First-principles data

When Ge2SSe (space group Pm) is calculated with DFT (LDA), the hole conductivity effective mass (directional harmonic mean) is 0.452 m₀.
We ran DFT-PBE on Li4Si2PN3 (space group Amm2) and found that its hole conductivity effective mass (directional harmonic mean) is 0.901 m₀.
We ran DFT-r2SCAN on La₅YTa₂O₁₄ (space group C2/m, No. 12) and found that its hole conductivity effective mass (directional harmonic mean) is 2.188 m₀.
We ran DFT-PBEsol on NaLaHfZrO6 (space group Cm) (remark: doubtful) and found that its hole conductivity effective mass (directional harmonic mean) is 1.889 m₀.
When GaAl₂As₂P (space group Cm, No. 8) is calculated with DFT-PBE, the hole conductivity effective mass (directional harmonic mean) is 0.218 m₀, the Hill shear modulus is 42.70 GPa, the polycrystalline Young's modulus (Hill) is 106.5 GPa, the highest zone-center phonon frequency of the computed cell is 405.1 cm^-1 and the formation energy referenced to the Imm2 phases of GaAl₂P₃ and GaAl₂As₃ is 2.793 meV/atom.
When a sheet of ZrMo₂O₈ (space group P-3m1, No. 164) (1 monolayer) is calculated with PBE+D3(BJ) (remark: doubtful), the hole conductivity effective mass (directional harmonic mean) is 5.828 m₀.
We ran PBE+D3(BJ) on Zn₃CdCl₆Br₂ (space group P3m1, No. 156) and found that its hole conductivity effective mass (directional harmonic mean) is 0.899 m₀, its Hill shear modulus is 10.15 GPa, its polycrystalline Young's modulus (Hill) is 26.48 GPa, its C11 is 62.27 GPa, its C12 is 29.72 GPa and its C13 is 8.30 GPa.
When a sheet of rhombohedral Bi₂Te₃ (2-layer) is calculated with r²SCAN+rVV10, the hole conductivity effective mass (directional harmonic mean) is 5.634 m₀.